Simulation summary

Formula & Case & Theory & Remark & Result \\
\hline
α-cristobalite SiO$_{2}$(101) surface with 2.4 OSi(CH3)3 and 2.4 OH groups per nm² & - & r2SCAN ΔSCF on r2SCAN+rVV10 geometries & its lab check passed, but had no case like this; one of several forms of this termination & Si 2p3/2 binding energy (interior line, about 7 Å deep, referenced to the vacuum level, calibrated to one measured line) 107.84 eV; O 1s binding energy (interior line, about 7 Å deep, referenced to the vacuum level, calibrated to one measured line) 537.27 eV \\
Si(100)(2×1) with 0.5 ML OH and 0.5 ML H paired on each dimer, with OH confined to one side of the row & surface Si atom (bonded to 3 Si, and to Cl of the adsorbate; 1.6 Å below the adsorbate-free surface's top heavy atom) beside reacted BCl3 (split into BCl2HO (with OH from the slab, with no bond to the surface) and Cl (on Si)), adsorption density 0.85 nm⁻² & PBEsol ΔSCF on r2SCAN+rVV10 geometries & its lab check passed, but had no case like this; other products may be lower & BE(Si 2p3/2) relative to E$_{vac}$ of the surface prior to adsorption (single-line experimental calibration) 104.68 eV; E$_{B}$(Si 2p3/2) − E$_{B}$(substrate Si 2p3/2) 0.97 eV \\
clean Si-Co-Si trilayer-terminated CoSi$_{2}$(111) & Si atom (in SiH3; bonded to 3 H, and to Co and Si of the surface) of reacted Si2H6 (split into SiH3 (on Co) and SiH3 (on Co and Si)), adsorption density 0.91 nm⁻² & RPBE ΔSCF on r2SCAN+rVV10 geometries & its lab check passed, but had no case like this; other products may be lower & binding energy E$_{b}$ of the silicon 2p3/2 level with respect to the Fermi energy after calibration to one experimental line 99.93 eV; E$_{B}$(Si 2p3/2) − E$_{B}$(substrate Si 2p3/2) 0.44 eV \\